Q: What does r2SCAN give for a neutral Hf vacancy in Hf2V3Fe (R-3m) (24-atom cell)?
A: The mean radial displacement of the defect's first coordination shell (positive outward) is 0.021 Å and the largest atomic shift in the host crystal is 0.095 Å.

Q: What does LDA give for I substituting for S in In5Te2Se2S (R3m) (1 in 4) (remark: doubtful: it includes the strain energy of another functional's geometry)?
A: The ΔE_sub is 0.4 eV.